Calculated properties

the gas-phase dissociative electron attachment e⁻ + Co(NH2)2 → Co(NH2) + NH2⁻ / CCSD(T)//ωB97X-D3(BJ) (remark: not checked against measurements) / reaction threshold energy from thermochemistry at 0 K 2.98 eV
Br⁻ formation from gaseous POBr$_{2}$ by electron-induced ion-pair dissociation, leaving POBr⁺ / B2GP-PLYP-D3(BJ)//ωB97X-D3(BJ) (remark: not checked against measurements) / reaction threshold energy from thermochemistry at 0 K 8.43 eV